DFT results

1. monoclinic HfO2 (space group P21/c), interstitial W: DD-RSH-CAM (remark: a lower state may be missing; spin-orbit coupling matters here, and is left out; less sure for a partly filled d or f shell; this method missed its lab check) transition level above valence band (+3/+2) 3.89 eV, transition level below conduction band (+3/+2) 2.89 eV, transition level above valence band (+2/+1) 4.51 eV, transition level below conduction band (+2/+1) 2.28 eV, transition level above valence band (+1/0) 5.25 eV, transition level below conduction band (+1/0) 1.54 eV
2. beta-trisilicon tetranitride, V_N–Si_N complex, on the N site with 3 Si neighbours at a mean 1.74 Å and the N site with 3 Si neighbours at a mean 1.74 Å, net spin 0 μB at charge 0 and 1 μB at charge -1, in a metastable form at charge 0: DD-r²SCAN (remark: one charge is never the lowest (negative U)) transition level above valence band (0/-1) 3.40 eV, transition level below conduction band (0/-1) 3.55 eV